* m-hafnium dioxide, Hf-site Ru, charge -3, spin 1/2, about C1 symmetry, nucleus: Ru with 4 O at 2.02 to 2.13 Å and 1 Hf at 2.67 Å, part of the defect and with the most spin: DD-PBE0 on HSE06 geometries (remark: not checked against measurements; this charge is never the stable one) ¹⁰¹Ru nuclear quadrupole coupling constant e²qQ/h -164 MHz